DFT results

Task: estimate the GGA-PBEsol result for the (001) facet of Ruddlesden-Popper PbBa2O4 (thickness t = 13.3 Å).
Answer: CBM depth below vacuum 2.44 eV

Q: What does HSE06 hybrid DFT give for silicon at a substitutional site (SiC) in a sheet of C (1.85% Si doping) (remark: doubtful: the k-mesh, or the interpolation on it, may be too coarse)?
A: The valence band maximum below the vacuum level is 4.48 eV.

Q: What does r2SCAN meta-GGA give for the (100) surface of Ag2NiSn (space group Pmn21) (6.8 Å film)?
A: The γ_surf is 0.87 J m-2.

Task: estimate the HSE06@PBE result for SnGeSeTe (space group R3m).
Answer: theoretical direct band gap 0.264 eV